DFT results

crystal, symmetry, case, method, Seebeck coefficient at 300 K and a carrier concentration of 1e+18 cm⁻³ [uV/K], Seebeck coefficient at 300 K and a carrier concentration of 1e+19 cm⁻³ [uV/K], Seebeck coefficient at 300 K and a carrier concentration of 1e+20 cm⁻³ [uV/K], Seebeck coefficient at 300 K and a carrier concentration of 1e+21 cm⁻³ [uV/K]
CdZnTe2, P-4m2, holes, r2SCAN+SOC, 410, 236, 109, 30